According to LAK on r2SCAN geometries, an O atom (bonded to 1 In, 1 Ga and 1 Zn; 2.67 Å from the defect) at an O vacancy with one H 3.5 Å away (charge -1; as H on metal; the missing O was bonded to 1 In and 2 Ga; the metals nearest to the vacant site are In at 1.5 Å, Ga at 1.7 Å, In at 2.6 Å, Ga at 2.9 Å and Ga at 3.2 Å) in amorphous indium gallium zinc oxide with an atomic ratio of In:Ga:Zn = 1:2:1 (remark: such values missed their lab check; a learned potential made the glass; metals trap two of the electrons, and in HSE06 such forms are almost never as stable as charge +1) has a ¹⁷O quadrupolar coupling constant C_Q of 5.08 MHz.
At the r2SCAN+rVV10 level, Hf0.5Zr0.5O2 (polar orthorhombic Pca2₁) doped with Ba on 6.25% of the cation sublattice and charge-balanced by vacancies on 3.12% of O sites ((001) film, biaxial strain ε = 0%, one Hf15Zr15Ba2O62 quasirandom cell, lowest-lying unconstrained +P to −P path found, 32 f.u.) shows a volume per cation at the transition state of 34.03 Å³ and a calculated electronic band gap (at the transition state) of 4.34 eV.
At the dielectric-dependent range-separated hybrid r2SCAN level, the Pt adatom on free-standing penta-PdSe2 monolayer (remark: the same atoms are lower as another defect; such values missed their lab check) shows a charge-state transition level (+/0) referenced to the VBM of 0.45 eV, a charge-state transition level (+/0) under the CBM of 2.35 eV, an ε(+1/0) vs. vacuum of -5.85 eV, a charge-state transition level (0/−) referenced to the VBM of 1.75 eV, a charge-state transition level (0/−) under the CBM of 1.05 eV and an ε(0/-1) vs. vacuum of -4.55 eV.
At the r2SCAN-D4//ωB97X-D3(BJ) level, the pre-reactive complex for the oxidative addition reaction RhCl(PF3) + SiHCl3 → RhH(SiCl3)Cl(PF3) in the gas phase (S = 1) (remark: not checked against measurements) shows a H − H(separated reactants) at 298 K of -51.0 kJ mol⁻¹.
According to optB88-vdW on rev-vdW-DF2 geometries, an ordered monolayer of the phosphonic acid C11H23O3P (R-PO(OH)2 → RPO3H* + H*, R = undec-10-enyl, H* on a surface anion) on bare monoclinic WO3(001) (1.84 molecules per nm², 1 per cell) (remark: not checked against measurements; protons moved, so the layer isn't quite the equation's product) has a grafting energy per molecule from the vapour onto the ungrafted surface (favourable when negative) of -3.17 eV.
At the HSE06 at r2SCAN's lattice level, Mg on Si's site next to S on C's site in 4H-SiC [P63mc] (4H polytype, charge 0, C3v symmetry) shows an average Mg–C bond length over 3 bonds to the defect Mg of 2.026 angstrom.
According to DFT-PBEsol, V diffusion in bulk hcp Ru (remark: the same calculation in r2SCAN missed its lab check) has a diffusion activation energy Q, including any defect formation of 5.25 eV.
At the r2SCAN+rVV10//rev-vdW-DF2 level, the reaction SiH3Cl* → SiH2Cl* + H* on Si-terminated TaSi2(10-12) precovered with 7.9 Br per nm² (1.53 nm² cell) (remark: the same calculation in rev-vdW-DF2 missed its lab check on clean surfaces' barriers; the layer has a lower arrangement that the search missed; the surface itself rearranges; may include a further rebuilding of the surface; it binds differently on the clean surface) shows a difference in gas-referenced transition-state energy between the covered and clean surfaces (covered − clean) of 1.81 eV.